First-principles data

1. chlorosilane (space group Pmn2$_{1}$): rVV10 mean atomic volume 15 A^3/atom